DFT results

Fe3CrTi4 (space group P4/mmm, no. 123) by LDA => near-Fermi-level density of states (DOS, window half-width ≈ 0.2 eV) 0.676 states/eV per atom
CoHgC4N4Se4 (space group I-4, no. 82) by evGW@r2SCAN => calculated band gap 3.93 eV